Simulation summary

crystal; symmetry; system; method; Pd magnetic moment [μ_B]; trace of the relaxation volume tensor [Å³]; shortest palladium-carbon distance [Å]; shortest palladium-tantalum distance [Å]
Ta₂C (tantalum hemicarbide); P3̄m1, no. 164; Pd replacing Ta (Pd_Ta); r2SCAN; 0; -1.5; 2.32; 2.93